α-Al2O3(0001) hydroxylated to 15.3 bridging OH/nm², reaction O-H* + Ge(OMe)4 → O-Ge(OMe)3* + MeOH (first ligand exchange), A_cell = 1.37 nm²; HSE06-D3(BJ)//r2SCAN+rVV10 (remark: not checked against measurements); ΔE_rxn (separated reactants → separated products): -0.73 eV; energy of the separated products relative to the separated reactants for the best site identified: -0.98 eV; ΔE (separated reactants → adsorbed products, before desorption): -1.44 eV; gaseous product desorption energy: 0.71 eV
clean AlAs(110), reaction GeH4(g) → GeH3* + H* (dissociative adsorption; GeH3 goes to the Al atom and H to the As atom) at two bonded surface atoms (bare Al and bare As), 1.36 nm² cell; HSE06-D3(BJ)//r2SCAN+rVV10 (remark: its k-points omit Γ, so the gap may be too wide); calculated band gap of the thin slab before the reaction step (surface states included): 2.20 eV; E_HOMO (slab, vs. vacuum, before reaction): -6.00 eV; slab LUMO energy relative to vacuum before the reaction step: -3.80 eV; calculated thin-slab band gap including surface states at the transition state: 2.24 eV; calculated energy gap of the thin slab including surface states with the products bound to the surface: 2.29 eV